Calculated properties

zinc blende aluminum phosphide, molybdenum-for-aluminum substitution, charge +1, 2 unpaired electrons by HSE06 => Mo–P interatomic distance (4 closest P neighbours) 2.38 Å, stretching force constant between molybdenum and each of its 4 nearest phosphorus atoms 9.2 eV/Å²